Calculated properties

crystal & space group & functional & formation energy [eV/atom] \\
\hline
Ru4Ni2AlIn5 & I4/mmm & r²SCAN & -0.1 \\